crystal  symmetry  system  method  remark  result
monoclinic zirconia  No. 14  iron incorporated on the zirconium sublattice (Fe(Zr)), spin state with total moment 6 μB for defect charge +2 and 5 μB for defect charge +1  hybrid DFT (HSE06)  such values missed their lab check  effective phonon frequency ħΩ for charge state +2 in the +2/+1 configuration coordinate diagram 34 meV; Franck–Condon shift d_FC in charge state +1, from the geometry of charge state +2 1.20 eV; Huang–Rhys S of the final charge state +1 after a vertical transition at the geometry of charge state +2 27; effective phonon frequency ħΩ for charge state +1 in the +2/+1 configuration coordinate diagram 38 meV; FWHM at 0 K of the luminescence from electron capture by a centre of charge +2 0.54 eV
(101) face of alpha-cristobalite (SiO2) bearing 4.9 chlorine atoms per square nanometer  -  Al atom (in CH3AlCl; bonded to C and Cl, and to 2 Cl of the surface) of reacted AlMe2Cl (split into CH3AlCl2 (with Cl from the slab, on Cl) and CH3 (on Si)), adsorbed at a surface density of 0.61 × 10¹⁴ per cm²  PBEsol ΔSCF on r2SCAN+rVV10 geometries  its lab check passed, but had no case like this; its calibration, in a metal, may not carry over; other products may be lower  BE(Al 2p3/2) relative to E_vac of the surface prior to adsorption (single-line experimental calibration) 80.02 eV